defect chalcopyrite cadmium indium telluride / r2SCAN+rVV10 and r2SCAN / max. thickness-shear k²: 1.3 % / maximum effective transverse piezoelectric stress constant of a clamped thin film: 0.18 C/m² / (e31,f²/ε)_max: 0.31 GPa
SnS2O6F2 in P21/c / r2SCAN+rVV10 / distance to the convex hull: 47 meV per atom / cohesive energy: 4.20 eV per atom / calculated density: 3.38 g/cm³ / DFT+SOC formation energy: -1.610 eV per atom
magnesium chromate in No. 12 / r2SCAN / calculated energy band gap: 2.64 eV
L12 scandium trialuminide, at T = 300 K / r2SCAN / median mean free path of heat carriers: 34 nm / median phonon group velocity (heat-carrying modes): 3.6 km s⁻¹ / median phonon lifetime (heat-carrying modes): 10 ps